Computed values

Compound	Symmetry	System	Method	Result
In₂GaAlO₆	P6̄m2	-	GGA-PBE	lowest ω_opt(Γ) (< 0 if imaginary) 85.64 1/cm; ε∞ (isotropic average) 4.286; directionally averaged long-wavelength refractive index 2.070
Ru₃Ga	I4/mmm	-	PET-OMat-S (machine-learned potential)	lowest ω_opt(Γ) (< 0 if imaginary) 113.0 1/cm
Ge₃Si	P3m1	+1.5% (0001) biaxial strain, out-of-plane dimension fixed	r²SCAN	lowest ω_opt(Γ) (< 0 if imaginary) 57.12 1/cm
WSSe	R3m	-	SevenNet-l3i5+D3(BJ) (machine-learned potential)	lowest ω_opt(Γ) (< 0 if imaginary) 163.9 1/cm
InGaS₂	R3m	-	PBE+D3	lowest ω_opt(Γ) (< 0 if imaginary) 59.07 1/cm
Ga₂AlP₃	P3m1	-	GGA-PBEsol	lowest ω_opt(Γ) (< 0 if imaginary) 70.65 1/cm; ε∞ (isotropic average) 9.836; directionally averaged long-wavelength refractive index 3.136
zinc-blende BP	F-43m	-1.5% uniaxial strain along [111]	PET-OMat-S (machine-learned potential)	lowest ω_opt(Γ) (< 0 if imaginary) 803.5 1/cm
InAl₂BSb₄	R3m	-	DFT-LDA	lowest ω_opt(Γ) (< 0 if imaginary) 31.85 1/cm